Formula; Space group; Functional; Energy of formation [eV per atom]; measured
CrO3 (chromium(VI) oxide); Ama2; r2SCAN+rVV10; -1.66; formation enthalpy = -137.1 kcal/mol